Formula	Symmetry	Case	Functional	Remark	Result
MgCdSSe	R3m	(11-20) surface, 4.2 Å film	PBE+D4	doubtful: it includes the strain energy of another functional's geometry	γ_surf 0.50 J m⁻²
Si3C2Ge	P21	N substituting for C (site 1 of 2), 1 in 8	PBE	-	substitution energy 0.23 eV
Cd2PI	P3m1	neutral Cd vacancy (4-fold site), 36-atom cell, from the pure elements	PBEsol	-	formation energy E_f 0.91 eV
Ga12TeS5Se6	P31m	-	PET-OMAD-S+D3(BJ) (machine-learned potential)	-	isotropic shear modulus μ (Hill approximation) 23.51 GPa; Young's modulus (Voigt–Reuss–Hill average) 58.32 GPa; maximum zone-centre vibrational frequency of the computational cell 341.3 1/cm; enthalpy of mixing ΔH_mix from the P-6m2 end members Ga₂TeSe and Ga₂SSe -0.353 meV per atom